DFT results

With r2SCANh, we obtain for Sn₄O₇ (P4₂/m) a net moment of 0.00 μB per atom.
With GGA-PBEsol, we obtain for the Nb₆InSb (110) surface (Pm3̄) a surface energy of 2.20 J/m².
With Boltzmann equation in r2SCAN+rVV10, we obtain for HgAsP (Pna2₁) (temperature: 300) a mean lattice thermal conductivity at 300 K by the Boltzmann equation in r2SCAN of 1.09 W/(m K), a lattice thermal conductivity in its worst direction at 300 K by the Boltzmann equation in r2SCAN of 0.85 W/(m K), a ratio of the best direction's lattice thermal conductivity to the worst's at 300 K by the Boltzmann equation in r2SCAN of 1.53, a mean width of the phonons, as a share of their frequency, at 300 K by the Boltzmann equation in r2SCAN of 2.29 % and a share of the lattice thermal conductivity that is tunnelling between modes at 300 K by the Boltzmann equation in r2SCAN of 5.93 %.
Calculations on CsGaP₂ (P4̄2₁m) with DFT-LDA yield a volume of 26.7 Å³ per atom.
With r²SCAN, we obtain for the ReRu₂Al₃Ge₂ (110) surface (P4/mmm) a work function of 4.54 eV.
Calculations on Mg6Ti3C2O7 (P-3m1) with r2SCAN, from the optical spectrum yield a plasma energy of the free electrons of 2.70 eV.
With HSE, we obtain for Mg₂Be₂Al₂Te₇ (C2) a calculated band gap of 2.76 eV.
With r2SCAN+U, we obtain for La₂Cu₂O₅ (P4₂/m) a shear modulus of 53 GPa and a Young's modulus of 141 GPa.
With GGA-PBEsol, we obtain for Ca5Tm10H4O10F16 (P-3m1) a density of 7.00 g/cm³ and an energy above competing phases of 42 meV/atom.
Calculations on GaSiCN (R3m) with r²SCAN yield an energy of formation of -0.52 eV per atom.
Calculations on BiV₃O₉ (C2/c) with r2SCAN+rVV10 yield a volume of 18.2 Å³ per atom.
Calculations on IrGaSi₆ (R3̄m) with r²SCAN yield a net moment of 0.00 μB per atom.
With r²SCAN, we obtain for Y₂NF₃ (P4̄m2) an energy of formation of -3.54 eV per atom.
Calculations on Ca₄HfTi₃Si₄O₂₀ (P1̄) with PBE0 yield a calculated band gap of 5.70 eV.
With r²SCAN, we obtain for Hg₂SnSiP₄ (I4̄) an electronic permittivity by r2SCAN of 13.20.
Calculations on the HfTi₂Nb₆Mo (112̄0) surface (R3̄m) with r²SCAN yield a surface energy of 2.08 J/m².
With r²SCAN, we obtain for WO₃ (P6) a net moment of 0.00 μB per atom.
With GGA-PBEsol, we obtain for MnBeB3 (P2/m) a density of 4.25 g/cm³, an energy above competing phases of 117 meV/atom and a states at Fermi level of 0.14 per eV per atom.
With Meep, on r2SCAN with the gap of HSE06, we obtain for LiBaInS₃ (Cmcm) a wire-grid extinction ratio at 193 nm of 30.2 dB and a wire-grid transmittance at 193 nm of 27 %.
Calculations on the TiW₃ (112̄6) surface (R3̄m) with r²SCAN yield a work function of 3.92 eV.
Calculations on the Ba₂RhCd (201̄) surface (P2₁/m) with r²SCAN yield a work function of 2.42 eV.
With r²SCAN, we obtain for Rb₃Y₂ScSe₆ (C2/m) a bulk modulus of 40 GPa.
With r2SCAN+U, we obtain for Mg₄NiO₅ (R3̄m) (temperature: 300) (remark: without scattering by spins) a lattice thermal conductivity in its best direction at 300 K by the Boltzmann equation in r2SCAN+U of 28.14 W/(m K), a mean lattice thermal conductivity with one isotope of each element at 300 K by the Boltzmann equation in r2SCAN+U of 25.89 W/(m K), a lattice thermal conductivity along a at 300 K by the Boltzmann equation in r2SCAN+U of 28.14 W/(m K), a lattice thermal conductivity along b at 300 K by the Boltzmann equation in r2SCAN+U of 28.14 W/(m K) and a lattice thermal conductivity along c at 300 K by the Boltzmann equation in r2SCAN+U of 15.62 W/(m K).
Calculations on Mg₄Cu₁₅Ag₅CdZn₁₅ (R3̄m) with r²SCAN yield a net moment of 0.00 μB per atom.
Calculations on CrNiSb₂ (P3̄m1) with r2SCAN, Reuss's bound at 300 K yield a Reuss bulk modulus at 300 K by r2SCAN of 84.3 GPa.
Calculations on BaCuO₂ (Cmcm) with r2SCAN+U with independent particles and r2SCAN+U's gap yield an electronic permittivity by independent particles of 4.79, an absorption coefficient at 589 nm of 12.85 per μm and a limiting solar efficiency of a film 50 nm thick of 8.7 %.
Calculations on Os₈Al₄Ge₃Si₆ (C2/c) with r²SCAN yield a net moment of 0.00 μB per atom.
With an optimally tuned hybrid with spin-orbit coupling, we obtain for wurtzite ZnO (P6₃mc) a calculated band gap of 3.22 eV. In the lab, it shows a band gap of 3.2 eV (300 K).
With r2SCAN+rVV10, we obtain for the sulvanite Cu₃VS₄ (111) surface (P4̄3m) (remark: may be polar) a surface energy of 0.83 J/m².
With Boltzmann equation in the hybrid HSE06, we obtain for SrCuPt₂O₆ (Cmmm) (temperature: 300) a mean width of the phonons, as a share of their frequency, at 300 K by the Boltzmann equation in HSE06 of 0.57 % and a share of the lattice thermal conductivity that is tunnelling between modes at 300 K by the Boltzmann equation in HSE06 of 0.42 %.
Calculations on Al₁₅Si₃P₁₁ (Pmm2) with r²SCAN yield a net moment of 0.00 μB per atom.
With r²SCAN, we obtain for TiNb₄WSn₂ (P4̄m2) a volume of 18.1 Å³ per atom.